First-principles data

Q: What does r²SCAN ΔSCF give for an O atom (neighbours In at 2.04 Å (which has 5 O), In at 2.12 Å (6 O), In at 2.13 Å (5 O); 2.6 Å from the defect) at an O vacancy (charge +2; the missing O was bonded to 4 In; nearest metals In at 2.3 Å, In at 2.5 Å, In at 2.5 Å, In at 2.6 Å and In at 3.1 Å) in amorphous In2O3 (remark: not checked against measurements; a learned potential made the glass; without the cell's charged background, about 0.2 eV higher per unit of positive charge)?
A: The core-electron binding energy shift ΔCEBE of O 1s from the O mean in the defect-free film is 0.00 eV.

Q: What does HSE06 ΔSCF on r²SCAN geometries give for an O atom (neighbours Ga at 1.85 Å (which has 4 O), Ga at 1.86 Å (4 O), Ga at 1.88 Å (4 O)) in Ga<sub>2</sub>O<sub>3</sub> in the amorphous state (defect-free quenched configuration #2) (remark: not checked against measurements; a learned potential made the glass)?
A: The core-electron binding energy shift ΔCEBE of O 1s from the O mean in the defect-free film is 0.38 eV.

Task: estimate the r²SCAN ΔSCF result for an O atom (of a hydroxyl; neighbours In at 2.14 Å (which has 5 O), In at 2.22 Å (6 O), In at 2.33 Å (5 O); H at 1.001 Å; 1.0 Å from the defect) at interstitial H (charge +1; as a hydroxyl; nearest metals In at 2.5 Å, In at 2.6 Å, In at 2.7 Å, In at 2.9 Å and In at 3.0 Å) in amorphous indium zinc oxide with an atomic In:Zn ratio of 5:1 (remark: a learned potential made the glass; without the cell's charged background, about 0.2 eV higher per unit of positive charge).
Answer: core-electron binding energy shift ΔCEBE of O 1s from the O mean in the defect-free film 1.82 eV

Q: What does PBEsol ΔSCF on HSE06 geometries give for an O atom (bonded to 2 Si at 1.64 to 1.67 Å with an angle of 119°; 0.3 Å from the defect's centre; 1.3 Å into the amorphous Si4O5N2 from the interface) at an N vacancy (charge +1; 1.0 Å into the amorphous Si4O5N2 from the interface) in a stack of Si<sub>4</sub>O<sub>5</sub>N<sub>2</sub>/Si(001) (remark: atoms' shifts narrowly missed their lab check; one small model of the interface; atoms move off their sites)?
A: The ΔE<sub>B</sub>(O 1s) referenced to the average line position inside the a-Si<sub>4</sub>O<sub>5</sub>N<sub>2</sub> layer without the defect is 0.03 eV, the oxygen 1s chemical shift excluding final-state screening, referred to the average photoemission line inside the amorphous Si<sub>4</sub>O<sub>5</sub>N<sub>2</sub> film without the defect is 0.64 eV and the O 1s binding energy shift arising from final-state effects, relative to the average line inside the amorphous Si<sub>4</sub>O<sub>5</sub>N<sub>2</sub> in the absence of the defect is -0.61 eV.

Q: What does LAK ΔSCF on r²SCAN geometries give for an O atom (neighbours Ga at 1.81 Å (which has 4 O), Zn at 1.89 Å (4 O), Zn at 1.93 Å (4 O)) in amorphous InGaZnO4 of low density (4.75 g/cm³) (defect-free, quenched sample 8) (remark: not checked against measurements; a learned potential made the glass)?
A: The core-electron binding energy shift ΔCEBE of O 1s from the O mean in the defect-free film is -0.46 eV.

Q: What does r²SCAN ΔSCF on HSE06 geometries give for an O atom (bonded to 2 Si at 1.61 to 1.62 Å with an angle of 139°; 3.8 Å from the defect's centre; 3.0 Å into the amorphous SiO2 from the interface) at a Si dangling bond (backed by three Si, a centre of the Pb family) with added Cl (charge 0; 0.2 Å into the Si from the interface) in a stack of SiO<sub>2</sub>/Si(001) (model 3) (remark: atoms' shifts narrowly missed their lab check; one small model of the interface)?
A: The ΔE<sub>B</sub>(O 1s) referenced to the average line position inside the a-SiO<sub>2</sub> layer without the defect is -0.29 eV.

Task: estimate the r²SCAN ΔSCF result for an O atom (neighbours Ga at 1.86 Å (which has 5 O), Zn at 1.96 Å (4 O), In at 2.02 Å (5 O); 2.5 Å from the defect) at interstitial H (charge -1; as H on metal; nearest metals Zn at 1.7 Å, Zn at 1.7 Å, In at 2.7 Å, In at 3.2 Å and Zn at 3.4 Å) in amorphous In-Ga-Zn oxide (In:Ga:Zn = 2:1:2) (remark: not checked against measurements; a learned potential made the glass; usually not the lowest form at this charge; without the cell's charged background, about 0.2 eV higher per unit of positive charge).
Answer: core-electron binding energy shift ΔCEBE of O 1s from the O mean in the defect-free film -0.82 eV

Q: What does PBEsol ΔSCF on r²SCAN+rVV10 geometries give for an O atom (bonded to 2 H, and to Ir of the surface) of intact adsorbed H2O on bare Ir(111) (coverage 0.98 per nm²) (remark: not checked against measurements)?
A: The O 1s chemical shift from oxygen bonded to 2 H in the free H<sub>2</sub>O molecule, vacuum-referenced by adding the adsorbate-free surface's work function is -1.22 eV.

Q: What does LAK ΔSCF on r²SCAN geometries give for an O atom (of a hydroxyl; neighbours Ga at 1.86 Å (which has 4 O), In at 2.11 Å (5 O); H at 0.994 Å; 0.99 Å from the defect) at interstitial H (charge -1; as a hydroxyl; nearest metals Ga at 2.4 Å, In at 2.4 Å, Ga at 2.6 Å, Ga at 2.7 Å and Ga at 3.3 Å) in amorphous InGaZnO_x (In/Ga/Zn molar ratio 1/4/1) (remark: a learned potential made the glass; metals trap two of the electrons, and in HSE06 such forms are almost never as stable as charge +1; includes a lasting rearrangement of the glass; without the cell's charged background, about 0.2 eV higher per unit of positive charge)?
A: The core-electron binding energy shift ΔCEBE of O 1s from the O mean in the defect-free film is 1.49 eV.

Task: estimate the HSE06 ΔSCF on r²SCAN+rVV10 geometries result for an O atom (in C2H6AlO3; bonded to H, O and Al; donating an H bond to O) of the adsorbed product of the step O-AlMe2* + O3 → O-AlMe(CH2-OOOH)* (earlier: AlMe3 monomer binds at O-H and loses Me as CH4) on hydroxylated α-Al<sub>2</sub>O<sub>3</sub>(0001) (15.3 bridging OH/nm²) (at a coverage of 0.73/nm²) (remark: not checked against measurements; the product may have lower forms).
Answer: O 1s core-electron binding energy shift (ΔCEBE) relative to O bound to O in an isolated O<sub>3</sub> molecule -3.97 eV

Task: estimate the HSE06 ΔSCF on r²SCAN geometries result for an O atom (of a hydroxyl; neighbours Ga at 1.98 Å (which has 5 O), Ga at 2.10 Å (5 O), In at 2.14 Å (6 O); H at 1.005 Å; 1.01 Å from the defect) at interstitial H (charge +1; as a hydroxyl; nearest metals Ga at 2.5 Å, Ga at 2.6 Å, In at 2.7 Å, In at 2.8 Å and In at 2.9 Å) in amorphous In-Ga oxide (In:Ga = 2:1) (remark: a learned potential made the glass; without the cell's charged background, about 0.2 eV higher per unit of positive charge).
Answer: core-electron binding energy shift ΔCEBE of O 1s from the O mean in the defect-free film 1.52 eV

Task: estimate the HSE06 ΔSCF on r²SCAN geometries result for an O atom (neighbours Zn at 1.84 Å (which has 3 O), Zn at 1.96 Å (4 O), Zn at 1.99 Å (3 O), Zn at 2.03 Å (4 O); 1.88 Å from the defect) at an O vacancy (charge 0; the missing O was bonded to 1 In and 4 Zn; nearest metals Zn at 1.7 Å, Zn at 1.7 Å, In at 2.3 Å, Zn at 2.3 Å and Zn at 2.4 Å) in amorphous indium zinc oxide with an atomic In:Zn ratio of 1:5 (remark: not checked against measurements; a learned potential made the glass; it may ionize in a larger cell).
Answer: core-electron binding energy shift ΔCEBE of O 1s from the O mean in the defect-free film 0.12 eV

Task: estimate the PBEsol ΔSCF on r²SCAN+rVV10 geometries result for an O atom (in a molecule with no bond to the surface; bonded to H and C; donating an H bond to N) of intact adsorbed HCOOH on a-Si<sub>3</sub>N<sub>4</sub> with 4.3 NH<sub>2</sub> sites and 4.3 NH sites per nm² of surface (at a coverage of 0.86/nm²) (remark: not checked against measurements; one small patch, and a learned potential made the glass; the surface is metastable, as it has a lower form).
Answer: O 1s core-electron binding energy shift (ΔCEBE) relative to the O with bonded neighbours H and C in HCOOH vapour -3.71 eV

Q: What does r²SCAN ΔSCF on r²SCAN+rVV10 geometries give for an O atom (bonded to C, and to Hf of the surface) of intact adsorbed tBuCOOH on hydroxylated monoclinic HfO2(-111), with 2.3 terminal OH and 2.3 bridging OH per nm² (coverage 0.76 per nm²) (remark: not checked against measurements; at best metastable, as a reacted form is lower)?
A: The core-level O 1s binding-energy shift (relative to O bonded to C in gaseous tBuCOOH) is -0.56 eV, the initial-state part of the O 1s shift (relative to O bonded to C in gaseous tBuCOOH) is 0.97 eV and the final-state (screening) part of the O 1s shift (relative to O bonded to C in gaseous tBuCOOH) is -1.53 eV.

Task: estimate the PBEsol ΔSCF on r²SCAN geometries result for an O atom (bonded to 3 Ti at 2.08 to 2.16 Å, 1 Al at 2.11 Å and 1 Hf at 2.15 Å; bonded to the added Al; 1.2 Å outside the electrode's outer plane that the polarization points towards) at Al on N's site (in the electrode's outer plane that the polarization points towards) in a stack of o-phase Hf<sub>0.5</sub>Zr<sub>0.5</sub>O<sub>2</sub> MIM stack (TiN(111) electrodes, O excess of 5.6 atoms nm⁻²) (remark: atoms' shifts narrowly missed their lab check; one small model of the interface; the oxide has a head-to-head domain wall; includes a wider rearrangement of the stack; atoms move off their sites).
Answer: O 1s chemical shift relative to the same atom in the absence of the defect 0.53 eV, initial-state part of the defect-induced O 1s BE shift (same atom, with vs. without the defect) 0.48 eV and core-hole screening contribution to the O 1s shift with respect to the same atom in the absence of the defect 0.05 eV

Q: What does PBEsol ΔSCF on HSE06 geometries give for an O atom (bonded to 1 Al at 1.82 Å, 1 Ga at 1.90 Å and 1 In at 2.27 Å; bonded to the added Al; 6.5 Å into the amorphous InGaZnO4 from the interface) at Al on Ga's site with added H (charge +1; 6.1 Å into the amorphous InGaZnO4 from the interface) in a stack of all-amorphous HfO<sub>2</sub>-on-InGaZnO<sub>4</sub> stack (remark: atoms' shifts narrowly missed their lab check; one small model of the interface)?
A: The O 1s chemical shift relative to the same atom in the absence of the defect is 0.39 eV, the initial-state part of the defect-induced O 1s BE shift (same atom, with vs. without the defect) is 0.31 eV and the core-hole screening contribution to the O 1s shift with respect to the same atom in the absence of the defect is 0.08 eV.